DFT results

Task: estimate the DFT-PBEsol result for the (010) TiTaSi4 surface (space group Amm2) (film thickness 5.3 Å).
Answer: work function Φ 4.69 eV